{"formula": "clean monoclinic HfO2(-111) surface", "case": "P atom (in Cl2P; bonded to 2 Cl, and to O of the surface) of reacted PCl3 (split into Cl2P (on Hf and O) and Cl (on Hf)), coverage 0.76 per nm²", "xc": "r2SCAN+rVV10", "remark": "other products may be lower", "d_min(P–Cl) [Å]": 2.18, "distance from P to its farthest bonded Cl neighbor [Å]": 2.19, "P–O bond length to the surface [Å]": 1.56, "height above the topmost non-hydrogen atom of the adsorbate-free surface [Å]": 1.6}